Calculated properties

* PtFeF6 (space group P-31c, No. 163), NSP calculation: DFT-LDA (remark: doubtful: it includes the strain energy of another functional's geometry) energy relative to the ferromagnetically initialized state 664.2 meV per Fe atom
* FeSr2AsO6 (space group I4/m, No. 87), NSP calculation: LDA+U (remark: doubtful: it includes the strain energy of another functional's geometry) energy relative to the ferromagnetically initialized state 2726 meV per Fe atom
* PbSnFe (space group Ima2, No. 46), NSP calculation: rMS-RPBEl (remark: doubtful: it includes the strain energy of another functional's geometry) energy relative to the ferromagnetically initialized state 641.0 meV per Fe atom
* Ga2FeS4 (space group P-3m1, No. 164), NSP calculation: SOGGA11 (remark: doubtful: it includes the strain energy of another functional's geometry) energy relative to the ferromagnetically initialized state -363.0 meV per Fe atom
* Ta3Nb4Fe (space group P4/mmm), spins alternating (001) planes: r²SCAN (remark: doubtful: it includes the strain energy of another functional's geometry) energy relative to the ferromagnetically initialized state -21.43 meV per Fe atom
* FeTaTe3 (space group P21/m), spins alternating (010) planes: HSE06+D3(BJ) (remark: doubtful: it includes the strain energy of another functional's geometry) energy relative to the ferromagnetically initialized state -98.80 meV per Fe atom
* Ba2FeF6 (space group I4/mmm), no spin: r²SCAN energy relative to the ferromagnetically initialized state 1563 meV per Fe atom
* FeWTa2 (space group P4/mmm, No. 123), opposite spins on successive (001) layers: r²SCAN (remark: doubtful: it includes the strain energy of another functional's geometry) energy relative to the ferromagnetically initialized state 26.12 meV per Fe atom